Q: What does r²SCAN give for the (110) surface of Ca2Hf3O8 (C2/m) (10.9 Å film)?
A: The surface energy is 1.26 J/m².